We ran r2SCAN+rVV10 on an isolated Mn atom adsorbed on the basal plane of single-layer 1T-ZrS₂ (remark: may depend on the cell and k-mesh) and found that its d_min(adatom–S) at the saddle point of the lowest-energy hopping path is 2.24 Å, its height h at the TS of the most favorable hop, above the top atom of the clean surface is 1.06 Å, its QTAIM (Bader) charge at the saddle point of the lowest-barrier hop is 0.99 e and its absolute Hirshfeld spin moment of the adatom at the saddle point of the easiest hop is 4.20 μB.